We ran WC on Ga₂AuRhLa (P4/nmm) (remark: doubtful: it includes the strain energy of another functional's geometry) and found that its ΔHf is -0.71 eV atom⁻¹. We ran DFT-r2SCAN on Ta4Mo3 (I4mm) and found that its ΔHf is -0.13 eV atom⁻¹. We ran MACE-MPA-0 (machine-learned potential) on Sn₃Ta₂S₆Se₄ (P3m1) (remark: doubtful: it includes the strain energy of another functional's geometry) and found that its ΔHf is -0.54 eV atom⁻¹. We ran DFT-HSE06 on ZnIn4Sb4S (R3m) (remark: doubtful: it includes the strain energy of another functional's geometry) and found that its ΔHf is -0.27 eV atom⁻¹. We ran MACE-MPA-0 (machine-learned potential) on Al₅Ni₂Co₂Rh (P4/mmm) and found that its ΔHf is -0.71 eV atom⁻¹. We ran MACE-MPA-0 (machine-learned potential) on Pt₃Rh₅ (I4̄m2) and found that its ΔHf is -0.02 eV atom⁻¹. When GeCl₂F (I4/mmm) is calculated with MS-PBEl, the ΔHf is -1.06 eV atom⁻¹. We ran DFT-r2SCAN on Sn₄Rh₅CoY₄ (Pm) (remark: doubtful: it includes the strain energy of another functional's geometry) and found that its ΔHf is -0.78 eV atom⁻¹. We ran DFT-r2SCAN on PtLa₂ (Pnma) and found that its ΔHf is -0.92 eV atom⁻¹. We ran rVV10 on C₆H₈N₂O₂ (P2₁/c) and found that its ΔHf is -0.17 eV atom⁻¹. We ran rev-vdW-DF2 on TaSn₂Se₄Te₂ (P3m1) and found that its ΔHf is -0.18 eV atom⁻¹. We ran PET-OMat-S (machine-learned potential) on PuTl₂Cl₆ (P3̄m1) and found that its ΔHf is -1.65 eV atom⁻¹. When Cd4BeS5 (I-4m2) is calculated with DFT-PBEsol, the ΔHf is -0.65 eV atom⁻¹. We ran SevenNet-0 (machine-learned potential) on ZrBi₂CaO₆ (R3) and found that its ΔHf is -2.25 eV atom⁻¹. When Au₅AsS₄ (P1̄) is calculated with DFT-r2SCAN (remark: doubtful: it includes the strain energy of another functional's geometry), the ΔHf is 0.03 eV atom⁻¹. When In₂Cu₃Sb (P4/mmm) is calculated with PET-OMAD-S (machine-learned potential) (remark: doubtful: it relaxed to a cell whose proportions differ from the given one's by over 8%), the ΔHf is 0.20 eV atom⁻¹.